Simulation summary

Within DFT-PBEsol, CNTS (space group No. 42) is found to have a volume of 18.4 Å³/atom.
CrPt6Mn (space group No. 123) was studied in revTPSS, where its volume equals 14.5 Å³/atom.
Within r2SCAN+D3(BJ), C2F6Se (space group P21/m) (at 3 GPa) is found to have a volume of 11.9 Å³/atom.
Within SevenNet-l3i5 (machine-learned potential), Ti5Al2C3 MAX phase (-1% biaxial strain in the (11-20) plane) is found to have a volume of 13.1 Å³/atom.